## the aqueous cleavage of the Si-O bond of Si(OH)3-OSi(NH2)3 (a cluster model of silicon oxynitride) by water (helped by H3PO4), 3 further explicit waters, etchant at 1 mol/L, associative path
ωB97M-V/SMD//B3LYP-D4 results
remark: this method missed its lab check; in ωB97M-V/SMD it lies below a neighboring minimum, so is no barrier from that side
free energy of the second transition state (2 hydrogen transfers) with respect to the isolated reactants at 25 °C: 60.2 kJ mol⁻¹
relative Gibbs energy of TS3 (Si-O scission, 25 °C, separated reactants = 0): 54.9 kJ mol⁻¹

## clean TiN(100) surface, C atom (in C4H10O3P; bonded to 2 H, C and P) of reacted BuPO3H2 (split into C4H10O3P (on Ti) and H (on Ti)), at a coverage of 0.56/nm²
r2SCAN ΔSCF on r2SCAN+rVV10 geometries results
remark: not checked against measurements; other products may be lower; the hole is probably overscreened in this small cell; a charge-transfer final state, so the main line may lie higher
core-level C 1s binding-energy shift (relative to C bonded to 2 H, C and P in gaseous BuPO3H2, after adding the adsorbate-free surface's work function): -2.16 eV
final-state (screening) part of the C 1s shift (relative to C bonded to 2 H, C and P in gaseous BuPO3H2, after adding the adsorbate-free surface's work function): -1.30 eV